{"compound": "ZnGe(PO4)2", "space_group": "C2/m", "method": "HSE06", "formation energy [eV atom⁻¹]": -2.03}
{"compound": "TlCoPt3O8", "space_group": "R-3m, No. 166", "method": "HSE06", "calculated E_g [eV]": 3.31}
{"compound": "K2BaTiS4", "space_group": "I-42m", "method": "HSE06", "calculated E_g^dir [eV]": 2.95}
{"compound": "perovskite ErVO3", "method": "r2SCAN+U", "crystal density [g/cm3]": 8.05}
{"compound": "D0a TiCu3", "method": "r²SCAN", "volume per atom [Å³ per atom]": 12.6}
{"compound": "ZrNi2Zn3", "space_group": "P6/mmm", "method": "r²SCAN", "volume per atom [Å³ per atom]": 14.2}
{"compound": "RbPb2Br5", "space_group": "I4/mcm, No. 140", "method": "r2SCAN+rVV10", "crystal density [g/cm3]": 5.88, "energy above the convex hull of competing phases [meV per atom]": -22, "crystal binding energy relative to isolated atoms [eV atom⁻¹]": 3.13}
{"compound": "CsTl2CrTe3", "space_group": "P1, No. 1", "method": "r²SCAN", "remark": "the magnetic order is undecided", "maximum magnetic moment on an individual atom [Bohr magnetons]": 3.26, "μ_0M [T]": 0.14, "energy of the lowest non-ferromagnetic order relative to the ferromagnetic state [meV per magnetic atom]": 1}